First-principles data

Crystal  Symmetry  Method  Atomic volume [Å³/atom]
Ru4IrNiAl6  P4mm  SevenNet-l3i5 (machine-learned potential)  13.5